Simulation summary

* tetragonal Co₂TaGe (#139), (1 1 2) facet: r2SCAN work function 4.64 eV